DFT results

| Compound | Space group | Case | Method | Remark | Result | observed |
|---|---|---|---|---|---|---|
| STe4Zn5 | P3m1 | - | r2SCAN+rVV10 | - | bulk modulus 55 GPa | - |
| AlFeSc | Amm2 | - | r2SCAN meta-GGA | - | density 4.36 g/cm³; energy above competing phases 1 meV/atom; cohesive energy 4.46 eV/atom; states at Fermi level 0.40 per eV per atom | - |
| L12 FeNi3 | Pm-3m | - | r2SCAN meta-GGA | - | density 8.87 g/cm³; energy above competing phases -29 meV/atom; cohesive energy 4.79 eV/atom; states at Fermi level 0.61 per eV per atom | - |
| As8S3 | R32 | - | r2SCAN meta-GGA | - | net moment 0.00 μB/atom | - |
| O7W2Y2 | C2/m | - | r2SCAN+U | - | density 7.98 g/cm³; energy above competing phases 52 meV/atom | - |
| O11Pb9Ti | P4 | - | r2SCAN+rVV10 | - | volume 18.1 Å³/atom | - |
| Fe3LiNi12 | Im-3m | - | r2SCAN meta-GGA | - | energy given off on taking up solid S 4.445 eV per S atom; mass that the first step takes up as S 1.8 % | - |
| AlFe6Ge | R-3m | - | r2SCAN meta-GGA | - | energy of formation -0.08 eV/atom | - |
| half-Heusler BiCePt | - | - | r2SCAN meta-GGA | - | relative energy of the PbFCl-type form 253 meV per atom | - |
| θ-Al2O3 | C2/m | - | r2SCAN+rVV10 | - | net moment 0.00 μB/atom | - |
| B4Fe2Mn | Immm | (114) surface | GGA-PBEsol | - | surface energy 2.64 J/m2 | - |
| Ruddlesden-Popper SrLa2Al2O7 | I4/mmm | - | HSE06 hybrid DFT | - | calculated least direct gap 4.73 eV; density 6.14 g/cm³; energy above competing phases 8 meV/atom | - |
| Na2O7Si2Zn2 | Ama2 | - | the RPA on the volume (on PBEsol's orbitals) | - | volume by the RPA 12.43 Å³ per atom | - |
| C15 Mo2Zr | Fd-3m | (110) surface | r2SCAN meta-GGA | - | surface energy 2.80 J/m2 | - |
| BiCuOS | P4/nmm | (101) surface | r2SCAN meta-GGA | - | surface energy 0.54 J/m2 | - |
| Bi3Cu2Sb3O14 | R-3m | - | r2SCAN meta-GGA | the magnetic order is undecided | net moment 0.09 μB/atom | - |
| CaCd2Sb2 | P-3m1 | - | r2SCAN+rVV10 | - | density 5.94 g/cm³; energy above competing phases -56 meV/atom; cohesive energy 2.67 eV/atom | - |
| chalcopyrite CuGaTe2 | I-42d | - | HSE06 hybrid DFT | - | calculated band gap 1.39 eV | band gap = 1.23 eV (chalcopyrite) |
| As4MnRu | P2/m | - | r2SCAN+DMFT at 600 K with a fixed double counting | - | magnetic ions' share of the states at the poorer edge of the gap by DMFT, taken as 0 if there is no gap or a wide band sets it 0.00 % | - |
| V5Ge | Cmmm | - | PBEsol+DMFT at 600 K with a fixed double counting, paramagnetic | - | paramagnet's gap by DMFT 0.0 eV; mass enhancement by DMFT 1.29; electronic heat capacity coefficient γ by DMFT, per formula unit 16.6 mJ/(mol K²); instantaneous local moment by DMFT 1.895 μB; lasting local moment by DMFT 0.34 μB | - |
| ISb2Te | R-3m | start: HSE06 | G0W0 from HSE06 with spin-orbit coupling | - | calculated band gap 0.39 eV | - |
| AlBBaO4 | Cm | - | r2SCAN+rVV10 | - | density 4.23 g/cm³; energy above competing phases 33 meV/atom; cohesive energy 6.51 eV/atom | - |
| Zn2SnS4 | I-42m | - | HSE06 hybrid DFT | - | calculated least direct gap 2.89 eV; density 3.90 g/cm³; energy above competing phases 36 meV/atom | - |
| AlH5Sr | Pbcm | - | HSE06 hybrid DFT | - | calculated least direct gap 4.37 eV | - |
| double perovskite O6ScSr2Ta | P2_1/c | - | r2SCAN meta-GGA | - | net moment 0.00 μB/atom | - |
| As2O3 | P21 | - | r2SCAN+rVV10 | - | shear modulus 14 GPa; Young's modulus 34 GPa | As2O3 (amorphous): shear modulus = 4.5 GPa, Young's modulus = 11.9 GPa |
| Cd2WMoO8 | I-4 | - | G0W0 from r2SCAN, before the exciton | - | calculated band gap by G0W0, before the exciton 4.53 eV | - |
| Co4GaGe3 | R3 | - | r2SCAN meta-GGA | - | energy of formation -0.09 eV/atom | - |
| α-B3GdO6 | - | - | r2SCAN meta-GGA | the magnetic order is undecided | net moment 0.70 μB/atom | - |
| Na2ZnS2 | Ibam | - | HSE06 hybrid DFT | - | calculated band gap 3.57 eV | - |
| Hf2MnSi2 | P4/mbm | - | r2SCAN meta-GGA | - | energy of formation -0.72 eV/atom | - |
| Cu2V2O7 | Fdd2 | (010) surface | r2SCAN meta-GGA | - | surface energy 0.52 J/m2 | - |